compound; symmetry; case; theory; remark; ¹⁷O Fermi contact term [MHz]; A_dip(¹⁷O) (A∥ = A_iso + 2A_dip) [MHz]; quadrupolar coupling constant χ of oxygen-17 [MHz]; quadrupolar asymmetry parameter η_Q; Voronoi spin population of the atom [electrons]; N_s↑ − N_s↓ in the atom's PAW sphere [electrons]
α-quartz SiO2; P3221; Zr on Si's site next to interstitial Cu, charge 0, spin 1/2, about C1 symmetry, nucleus: O with 1 Si at 1.59 Å and 1 Zr at 1.94 Å, 4.05 Å from the atom with the most spin; HSE; this charge is never the stable one; -13.4; -0.81; -2.70; 0.15; 0.008; 0.001